Computed values

formula	space group	expt.	functional	remark	result
Cs2CuAlI6	Fm-3m	-	r2SCAN	doubtful	density of states within about 0.2 eV of the Fermi level 0.065 states/eV per atom
Mn₂O₃	Cmcm, #63	Mn2O3 (phase not stated): formation enthalpy -228.4 kcal/mol (single crystal, 298 K)	PBEsol	-	energy of formation -1.5 eV per atom